DFT results

crystal & space group & system & method & remark & result \\
\hline
elementary step SiCl$_2$N(C(CH$_3$)(NCH(CH$_3$)$_2$))(CH(CH$_3$)$_2$)* → SiClN(C(CH$_3$)(NCH(CH$_3$)$_2$))(CH(CH$_3$)$_2$)* + Cl* over CoSi$_2$(111) with Si termination & - & - & RPBE//rev-vdW-DF2 & - & activation barrier from the adsorbed reactant 0.44 eV \\
aqueous conversion of [InF(OH)(H2O)4]⁺ (octahedral, singlet) to [InF(OH)(H2O)5]⁺ (pentagonal bipyramidal, singlet) & - & balancing H2O in the liquid state & ωB97M-V/SMD//B3LYP-D4 with no outer waters & not checked against measurements & standard Gibbs energy change at 25 °C 13.5 kJ/mol \\
SrTiO$_3$ (perovskite, 4 f.u. cell, 3 Ba in place of Sr) & - & lowest arrangement found, (001) film at +3% biaxial strain, space group Pmm2 & r2SCAN+rVV10 & not checked against measurements; for one orientation of the dopants & strain energy relative to the stress-free cell 47.8 meV per formula unit; mean in-plane stress (positive if tensile) 4.1 GPa \\
H-saturated Si(100)-2×1 (two H per dimer, one on each Si) & - & band of the skeletal bend at B bonded to two Cl and Si (mixed with the skeletal bend at Si bonded to B and three Si; motion of the slab's own bonds; one mode per cell) at the reacting site after the step Si-H* + BCl3 → Si-BCl2* + HCl, simulation cell of 1.2 nm² & rev-vdW-DF2 & not checked against measurements; the product may have lower forms; less sure, as it couples to atoms that were held & infrared intensity (per cell, field normal to the surface) 0.0 km/mol \\
tetragonal BaTiO3 & P4mm & Hf on Ba's site, with the pure elements as reservoirs & hybrid DFT (HSE06) & the perfect host is probably unstable at 0 K; a hybrid suits this metal reservoir poorly; not checked against measurements & formation energy with Fermi level in mid gap -1.72 eV; most stable charge with Fermi level in mid gap 2 e; formation energy with Fermi level at valence band top (charge +2) -5.09 eV; formation energy with Fermi level at valence band top (charge +1) -1.75 eV \\
gas-phase ion-pair formation e⁻ + Bi(vinyl)3 → Bi(vinyl)2⁺ + C2H3⁻ + e⁻ & - & - & r2SCAN-D4//ωB97X-D3(BJ) & not checked against measurements & thermochemical threshold energy at 0 K 8.71 eV \\
clean W(110) surface & - & tetraisopropoxohafnium adsorbed on a full inhibitor layer of (dimethylamino)trimethylsilane (bound by SiMe3(NMe2) → SiC5H14N* + ½ H2; 2.0 per nm²), less one molecule per cell,, 1.48 nm² surface unit cell, gas-phase pressure of 10 Pa & transition-state theory on optB88-vdW//r2SCAN+rVV10 & not checked against measurements; with estimated vibrations & log10 of the equilibrium fractional coverage by the intact molecule, ignoring reactions (250 °C) -2.7 \\
zinc-blende indium(III) arsenide & F$\bar{4}$3m & V_In, defect charge -3, carrier-phonon scattering not included & r2SCAN + T-matrix and Boltzmann transport & this method missed its lab check on dopants that give free carriers; the defect's scattering is probably a little low; the host's gap nearly or wholly closes in this functional; a lower structure may have been missed; this charge state may not be the stable one & lattice thermal conductivity at 300 K (1e17 defects/cm³) 24.1 W/(m K); lattice thermal conductivity at 300 K (1e18 defects/cm³) 23.3 W/(m K); lattice thermal conductivity at 300 K (1e19 defects/cm³) 18.3 W/(m K); lattice thermal conductivity at 300 K (1e20 defects/cm³) 8.88 W/(m K); lattice thermal conductivity at 300 K (1e21 defects/cm³) 3.40 W/(m K) \\
bare Cu(111) & - & ordered monolayer of the phosphonic acid C10H6F17O3P (R-PO(OH)2 → RPO3* + H2, R = 1H,1H,2H,2H-perfluorodecyl), 3.64 molecules per nm², 2 per cell & r2SCAN+rVV10 on rev-vdW-DF2 geometries & this kind of calculation missed its lab check; such changes were mostly too negative & change in work function on coating 1.28 eV \\
amorphous InGaZnO4 & - & O atom (bonded to 2 Ga and 1 Zn at 1.83 to 1.99 Å), defect-free, quenched sample 5 & LAK on r2SCAN geometries & such values missed their lab check; a learned potential made the glass; the sign means little, as η is near 1 & quadrupole coupling C_Q of ¹⁷O -5.37 MHz \\
a-InGaZnO (In:Ga:Zn = 5:1:6) & - & O atom (bonded to 1 In and 3 Zn; 3.54 Å from the defect) at interstitial H (charge +1; as a hydroxyl; nearest metals In at 2.6 Å, In at 2.6 Å, In at 2.7 Å, In at 2.8 Å and Zn at 3.5 Å) & HSE06 on r2SCAN geometries & such values missed their lab check; a learned potential made the glass; includes a lasting rearrangement of the glass & quadrupole coupling C_Q of ¹⁷O -1.27 MHz \\
gaseous Ag(PH3) & - & name: (phosphine)silver & ωB97M-V without VV10//ωB97X-D3(BJ) & not checked against measurements & mean static electronic polarizability 15.7 Å³ \\
cubic strontium titanium oxide & - & interstitial molybdenum atom & r2SCAN with HSE06 band edges & a lower state may be missing; an unsure finite-size correction; such peaks were too low in GaN & emission peak if radiative (hole capture at charge +5) 1.11 eV \\
polar orthorhombic (Pca21) Hf0.5Zr0.5O2 with Lu on 6.25% of the cation sites and Ta on 6.25% of the cation sites & - & stress-free, one quasi-random Hf14Zr14Lu2Ta2O64 cell & DFT (PBEsol) & not checked against measurements & lattice constant a 5.243 Å; lattice constant b 5.036 Å; lattice constant c 5.060 Å \\
Mg-doped InP (F-43m, 7.3×10²⁰ cm⁻³, 3.7% of In sites substituted) & - & periodic dopant array, charge state q = 0, cell fixed to the undoped r2SCAN+rVV10 lattice, no SOC & LAK on r2SCAN geometries & not checked against measurements & dopant scattering potential for holes (rms matrix element times cell volume, between states 0.62 Å⁻¹ apart and 0.28 eV from the band edge) 7 eV Å³ \\
gaseous VO(NH2)⁻ & - & quartet, anion of: amidooxovanadium & ωB97X-D3(BJ) & - & V-O distance 1.633 Å; V-N distance 1.978 Å; N-V-O angle 135 degrees \\
orthorhombic yttrium trifluoride & Pnma & silver-on-yttrium substitution & hybrid DFT (HSE06) & this charge state isn't settled & distance from the Ag atom to its nearest neighbour, F (charge -4) 2.41 Å; displacement of the Ag atom from the lattice site (charge -4) 0.98 Å \\
regular Al–O bond near the interface between amorphous InGa$_3$Zn$_2$O$_8$ and amorphous Al$_2$O$_3$ on top of it & - & 1.9 Å into the amorphous Al2O3 from interface 1, total charge 0, reaction: Al-O + H2 → Al-H + H-O & RPBE + transition-state theory with a kT/h prefactor & one path at one site in one model; the bonds that change differ from those named; not checked against measurements & log10 of the zero-point-corrected forward rate per second (at 125 °C) 2.1; log10 of the zero-point-corrected forward rate per second (at 400 °C) 6.8 \\
α-SiO$_2$(0001) (quartz) with 9.7 geminal Si–OH groups per nm² & - & C atom (bonded to 3 H and Ga; one of 3 alike) of intact adsorbed GaMe3, adsorbate coverage of 0.70 per nm² & r2SCAN ΔSCF on r2SCAN+rVV10 geometries & its lab check passed, but had no case like this & core-level C 1s binding energy (from the vacuum level of the adsorbate-free surface, calibrated to one measured line) 288.71 eV \\
S–Sb pair (neutral atoms, isolated) & - & lowest-energy state found, classical scattering from the repulsive branch, Sb incident on S at rest, as a function of laboratory energy & scalar-relativistic r2SCAN & not checked against measurements & nuclear stopping cross section (at 480 eV) 683 eV Å²; nuclear stopping cross section (at 1439 eV) 1210 eV Å²; nuclear stopping cross section (at 4798 eV) 2100 eV Å²; nuclear stopping cross section (at 14394 eV) 3030 eV Å² \\
dissociation of adsorbed CH$_2$CCH into adsorbed CH$_2$ and CHC on the Si-terminated NiSi$_2$(111) surface & - & - & harmonic transition-state theory on r2SCAN+rVV10//rev-vdW-DF2 & the same calculation in rev-vdW-DF2 missed its lab check on barriers & log10 of the forward rate constant in s⁻¹ (200 °C) -9.5; log10 of the forward rate constant in s⁻¹ (300 °C) -5.3; log10 of the forward rate constant in s⁻¹ (400 °C) -2.4; log10 of the backward rate constant in s⁻¹ (300 °C, per site at unit coverages) 4.1 \\
amorphous Al$_2$O$_3$ with 7.2 OH per 100 Å² of surface & - & reaction [C2H5O]* + MoF6 → F* + [C2H5O]MoF5 at a full inhibitor layer of ethanol (bound by EtOH + OH* → C2H5O* + H2O; 5.4 per nm²), supercell area of 1.11 nm² & optB88-vdW//r2SCAN+rVV10 & not checked against measurements; one patch of a glass that a learned potential made; the slab has a lower form & reaction energy (from the separated reactants to the adsorbed products) -1.74 eV; reaction energy (from the separated reactants to the separated products) -0.76 eV \\
the reaction BH3* + F* → BH2* + HF* on Ir(111) & - & - & rev-vdW-DF2 & not checked against measurements & reaction energy (each species adsorbed separately) 0.09 eV \\
amorphous Si$_2$N$_2$O surface terminated with 1.7 NH$_2$, 3.4 OH and 3.4 NH groups per nm² & - & band of the rock of NH2 bonded to Si (mixed with the motion of the slab's own bonds; the higher in wavenumber of 2 such; one mode per cell), simulation cell of 1.2 nm² & DFT (PBEsol) & not checked against measurements; one small patch, and a learned potential made the glass & infrared intensity (per cell, field normal to the surface) 6.4 km/mol \\
beta-silicon nitride & - & carbon-on-silicon substitution paired with a carbon-on-silicon substitution, charge +1, Cs symmetry, local vibrational mode: the 2nd highest of 5 & DFT (r2SCAN) & - & share of the mode's kinetic energy (on the defect's C with the shorter distance to its nearest N) 0.60; share of the mode's kinetic energy (on an N 1.41 Å from the defect's C, the higher in share of 2 such) 0.10; share of the mode's kinetic energy (on an N 1.41 Å from the defect's C, the lower in share of 2 such) 0.10; share of the mode's kinetic energy (on an N 1.37 Å from the defect's C) 0.04; angle of the motion from the c axis (for the defect's C with the shorter distance to its nearest N) 1 degrees \\
R-stacked bilayer WSe$_2$ sliding from the AbA BcB to the AbA CaC configuration & - & out-of-plane pressure of 1 GPa, stacking labeled bottom to top, anions in uppercase & DFT-LDA & not checked against measurements & lattice constant (fixed at the lone layer's) 3.252 Å; change in the electrostatic potential step (vacuum above minus below) 164.9 mV; switchable 2D polarization (half the magnitude of the change in the vertical dipole per area) 0.730 pC/m; sliding barrier 26.36 meV per unit cell; sliding barrier per area 2.877 meV/Å²; peak interlayer shear stress 780 MPa \\
S vacancy near the interface of amorphous Al$_2$O$_3$ on monolayer MoS$_2$ & - & distance 1.5 Å from interface 2 into the MoS$_2$ monolayer, site bonded to 3 Mo atoms & r2SCAN+rVV10 & one site in one model; a nearby site is lower; a lower state of another sort isn't counted; a broken-symmetry spin state; the same calculation in HSE06 missed its lab check & transition level above valence band of monolayer MoS2 (0/-1) 1.30 eV \\
polar orthorhombic Hf$_{0.5}$Zr$_{0.5}$O$_2$ (space group 29) with a cation-site Si fraction of 3.12% & - & fully relaxed, one Zr$_{16}$Hf$_{15}$SiO$_{64}$ SQS, uniform shift-across (SA) switching path through Pbcm, O passing through the cation planes & r2SCAN+rVV10 & this method missed its lab check; real films switch at far lower fields & intrinsic coercive field from the path's steepest slope (forward) 23.7 MV/cm; intrinsic coercive field from the path's steepest slope (backward) 19.0 MV/cm \\
a-InGaZnO (In:Ga:Zn = 5:1:3) & - & Zn atom (bonded to 4 O at 1.94 to 2.10 Å), defect-free, melt-quenched sample 2 & LAK on r2SCAN geometries & such values missed their lab check; a learned potential made the glass & quadrupole coupling C_Q of ⁶⁷Zn 14.8 MHz \\
adsorbed cyclo-C(CH$_2$CH$_3$)CH$_2$CH$_2$CH$_2$CH on the (211) surface of rhodium & - & - & optB88-vdW//rev-vdW-DF2 & the same calculation in rev-vdW-DF2 missed its lab check on binding energies & harmonic free energy of adsorption at 10 Pa (200 °C) -0.73 eV; harmonic free energy of adsorption at 10 Pa (300 °C) -0.45 eV; harmonic free energy of adsorption at 10 Pa (400 °C) -0.18 eV \\
O(2×2)/Ru(0001) surface with hcp-site O at 1/4 ML coverage & - & N atom (bonded to 2 C and Si) of intact adsorbed SiMe3(NMe2), adsorbate coverage of 0.99 per nm² & PBEsol ΔSCF on r2SCAN+rVV10 geometries & its lab check passed, but had no case like this & core-level N 1s binding energy (from the Fermi level, calibrated to one measured line) 398.47 eV \\
8-formula-unit anatase TiO$_2$ cell containing 1 substitutional Gd_Ti and 1 interstitial H_i & - & fully optimized lattice, most stable atomic arrangement found & DFT (PBEsol) & the same calculation in r2SCAN+rVV10 missed its lab check; these methods wrongly put other TiO2 phases below rutile & energy relative to the rutile phase -54.2 meV per formula unit \\